Calculations on InRuCo₂C (Cmmm) with PBEsol+DMFT yield a largest lasting moment of a d shell in the paramagnet of 0.417 μB, a largest instantaneous moment of a d shell of 1.495 μB and a mass enhancement of the quasiparticles of 1.818.
Calculations on a neutral C interstitial in HfTi2Si2 (P4/mbm) (30-atom cell) with optB88-vdW yield a density of states within about 0.4 eV of the Fermi level of 0.640 states/eV per atom.
With DFT (PBEsol), we obtain for MgFe₄Sn₆(001) (I-42m) (9.5 Å film) a surface energy of 1.1 J/m².
With MS1, we obtain for the (010) surface of GaAlNSb (Cc) (3.7 Å film) an electron affinity of 3.5 eV.